DFT results

near-interfacial V_O defect containing 2 added H atoms, a-HfO₂ on a-InGaZn₄O₇, 0.9 Å into the amorphous InGaZn4O7 from interface 2 | HSE06 hybrid DFT (remark: one site in one model; a metastable level; the passivant doesn't stay bonded at the defect; the defect moves or rebonds away from this site; a nearby site is lower; a lower state of another sort isn't counted; its depth differs with its charge; this method missed its lab check) | transition level above valence band of amorphous InGaZn4O7 (+4/+3): 1.39 eV
O vacancy with added H and F near the a-Al₂O₃/a-InGaZn₄O₇ interface, 0.2 Å into the amorphous Al2O3 from interface 1 | r2SCAN meta-GGA (remark: one site in one model; one charge is only metastable; the same calculation in HSE06 missed its lab check) | transition level above valence band of amorphous InGaZn4O7 (+2/+1): 3.54 eV | transition level above valence band of amorphous InGaZn4O7 (+2/0): 1.86 eV